First-principles data

Be6SiO8 (Cmc21) | r2SCAN | modulus of rigidity (G) 130 GPa | E-modulus 316 GPa
cubic Cu₃In (Pm-3m, cubic) | r2SCAN+rVV10 | modulus of rigidity (G) 42 GPa | E-modulus 114 GPa
NaCuAl2Te4 (P21/m) | r2SCAN+rVV10 | modulus of rigidity (G) 12 GPa | E-modulus 31.1 GPa
cubic RbCrN₂ (Fd-3m, cubic) | PBEsol | modulus of rigidity (G) 37 GPa | E-modulus 101 GPa
orthorhombic Mn₂FeB₄ (Immm, orthorhombic) | r2SCAN | modulus of rigidity (G) 155 GPa | E-modulus 370 GPa
hexagonal Hf₂Al₃C₄ (P6₃/mmc, hexagonal) | r2SCAN | modulus of rigidity (G) 169 GPa | E-modulus 398 GPa
LaRu2Ga2B (P4/mmm) | PBEsol | modulus of rigidity (G) 103 GPa | E-modulus 252 GPa
tetragonal FeZn (P4/mmm, tetragonal) | r2SCAN | modulus of rigidity (G) 55 GPa | E-modulus 147 GPa